{"compound": "ScPt5In2", "space_group": "I4/mmm", "method": "GGA-PBEsol", "volume per atom [Å³/atom]": 16.4}
{"compound": "HfZrSnSe6", "space_group": "R-3", "system": "R-3 configuration, 100% heteroatomic pairs", "method": "r2SCAN+D3(BJ)", "volume per atom [Å³/atom]": 26.0}
{"compound": "GeSnO3", "space_group": "R3m", "method": "MACE-MPA-0 (machine-learned potential)", "Hill shear modulus [GPa]": 39.20, "E_VRH [GPa]": 102.7, "c11 [GPa]": 187.8, "c12 [GPa]": 98.18, "c13 [GPa]": 42.18, "c33 [GPa]": 115.2}
{"compound": "Ga3As2Sb", "space_group": "P-3m1", "method": "r²SCAN", "volume per atom [Å³/atom]": 20.5}
{"compound": "Pt5Ni3", "space_group": "P4/mmm", "system": "nonmagnetic calculation", "method": "r²SCAN", "density of states within about 0.4 eV of the Fermi energy [states/eV per atom]": 1.607}
{"compound": "TaNiGa", "space_group": "P-62m", "method": "vdW-DF3-opt1", "volume per atom [Å³/atom]": 13.9}
{"compound": "RuNiCu5Al", "space_group": "Pmm2", "system": "at 8 GPa", "method": "LAK", "density of states within about 0.2 eV of the Fermi energy [states/eV per atom]": 0.689}
{"compound": "TiPdNi2Ge2", "space_group": "P4mm", "method": "HSE", "formation enthalpy [eV atom⁻¹]": -0.54}
{"compound": "MgAg2SnS4", "space_group": "P-42m", "method": "r²SCAN", "electron effective mass m* [m_0]": 0.20}
{"compound": "TiW2Mo3Co7", "space_group": "R3m", "method": "r²SCAN", "formation enthalpy [eV atom⁻¹]": 0.03}
{"compound": "TlPbBr3", "space_group": "Pnma", "method": "r²SCAN", "electron effective mass m* [m_0]": 0.42}
{"compound": "MAX-phase Mo2GaC", "method": "TM", "volume per atom [Å³/atom]": 13.1}
{"compound": "Ti8Fe6IrPt", "space_group": "I4/mmm", "system": "biaxially strained by -3% in the (110) plane", "method": "HSE", "volume per atom [Å³/atom]": 12.9}
{"compound": "Hf3Pd5", "space_group": "P4/mmm", "method": "GGA-PBEsol", "remark": "without LO-TO splitting", "highest Γ-point phonon frequency [cm-1]": 187}
{"compound": "La2AsBi", "space_group": "P4/mmm", "method": "BLYP", "density of states within about 0.2 eV of the Fermi energy [states/eV per atom]": 0.082, "Hill shear modulus [GPa]": 31.29, "E_VRH [GPa]": 77.53, "c11 [GPa]": 89.19, "c12 [GPa]": 40.90, "c13 [GPa]": 18.62}
{"compound": "CsPtF6", "space_group": "R-3m", "system": "-3% uniaxial strain along [1-100]", "method": "PET-MAD-S 1.6 (machine-learned potential)", "ΔE vs. the undeformed cell [meV per atom]": 2.018, "uniaxial stress (tension positive) [GPa]": -1.143}
{"compound": "V6Cr5Al", "space_group": "Immm", "method": "HISS", "calculated band-gap energy [eV]": 0.00}
{"compound": "MgZnO2", "space_group": "Pmmn", "method": "GGA-PBEsol", "cell parameter a [Å]": 3.008, "lattice parameter b [Å]": 4.241, "c [Å]": 5.987, "theoretical density [g/cm3]": 5.291, "⟨dNN⟩ [Å]": 2.105, "shortest interatomic distance involving Zn [Å]": 2.120}
{"compound": "MgCd2SSe2", "space_group": "Cmc2_1", "method": "GGA-PBEsol", "volume per atom [Å³/atom]": 26.2}
{"compound": "TlH2N", "space_group": "P2_1/m", "method": "r2SCAN+rVV10", "electron effective mass m* [m_0]": 0.33}
{"compound": "NaBiSTe", "space_group": "R3m", "method": "GGA-PBEsol", "min. optical phonon freq. at Γ (imag. as negative) [cm-1]": 81.07, "mean electronic dielectric constant ε∞": 11.56, "directionally averaged long-wavelength refractive index": 3.400}
{"compound": "Ru8Si", "space_group": "I4/mmm", "method": "HSE", "volume per atom [Å³/atom]": 13.2}
{"compound": "Mn4Co2SiGe", "space_group": "P-4m2", "method": "PET-OMat-S (machine-learned potential)", "c44 [GPa]": 134.2, "νH": 0.281, "longitudinal wave velocity of the polycrystalline aggregate [km/s]": 6.485, "polycrystalline shear wave velocity [km/s]": 3.577, "ΘD (elastic) [K]": 526.1}
{"compound": "Ac2HfN2O2", "space_group": "I4/mmm", "method": "revTPSS", "calculated direct band gap [eV]": 1.048}